{"compound": "trigonal TaNb₂MoC₂", "space_group": "#156", "system": "point defect Si_C (next to 6 Nb), on 1 of 8 sublattice sites", "method": "r2SCAN+SOC", "remark": "doubtful: it includes the strain energy of another functional's geometry", "energy of substitution [eV]": 3.74}